Computed values

Au2Ag2Ga (space group C2/c) was studied in r²SCAN, where its computed VBM–CBM gap equals 0.00 eV. Within r2SCAN+D4, a two-dimensional crystal of As (space group P-3m1) (2-layer stack) is found to have a computed VBM–CBM gap of 1.21 eV. In the lab, bulk As (amorphous) shows a band gap of 1.18 eV (300 K). The (110) surface of CuAl5 (space group Pmmm) (6.7 Å film) was studied in HSE06, where its computed VBM–CBM gap equals 0.00 eV. A two-dimensional crystal of NbWS3Se (space group P21/m) (1 layer thick) was studied in r2SCAN+rVV10+SOC, where its computed VBM–CBM gap equals 0.00 eV. The (101) surface of Zr4ZnGa (space group P4/mcc) (4.1 Å film) was studied in HSE06, where its computed VBM–CBM gap equals 0.00 eV. The (010) surface plane of Ba2ZnSn (space group P21/m) (thickness t = 7.2 Å) was studied in HISS (remark: doubtful: the gap is so narrow that the bands may be crossed or inverted), where its computed VBM–CBM gap equals 0.11 eV. Within HSE06, the (001) surface plane of Ta2WGe3Si3 (space group C2) (thickness t = 19.8 Å) is found to have a computed VBM–CBM gap of 0.00 eV. Within PBEsol, the (010) surface plane of Ba2Se3 (space group P-1) (thickness t = 14.7 Å) is found to have a computed VBM–CBM gap of 1.56 eV. Within HSE06, RbAgC2 (space group P4/mmm) is found to have a computed VBM–CBM gap of 3.68 eV. The (001) surface plane of CeTeCl (space group P4/nmm) (thickness t = 8.1 Å) was studied in HISS (remark: doubtful), where its computed VBM–CBM gap equals 1.98 eV. Within WC, the (010) surface plane of Sr2Bi2O2Te3 (space group C2/m) (thickness t = 6.4 Å) is found to have a computed VBM–CBM gap of 0.00 eV. The (110) surface plane of HfTiCu (space group P4/nmm) (thickness t = 4.3 Å) was studied in HSE06, where its computed VBM–CBM gap equals 0.00 eV.